DFT results

Calculations on normal spinel In2MgO4 with HSEsol yield a calculated minimum direct band gap of 3.220 eV.